First-principles data

wurtzite GaAs (space group P63mc), (10-10) surface, 13.7 Å film by DFT-LDA => mean distance to the closest neighbouring atom 2.413 Å, slab thickness d between the centres of the outermost atoms 11.97 Å, closest atom–atom distance 2.352 Å
CoWP (cobalt tungsten phosphide) (space group Pnma), (001)-oriented surface, 13.4 Å slab by DFT (PBEsol) => mean distance to the closest neighbouring atom 2.240 Å, slab thickness d between the centres of the outermost atoms 12.10 Å, closest atom–atom distance 2.145 Å